DFT results

PBE run on monoclinic Cs2InCuO2 (C2/m), in the unit cell of Cs2AgCuO2 finished: density of states within about 0.2 eV of the Fermi level = 0.217 states/eV per atom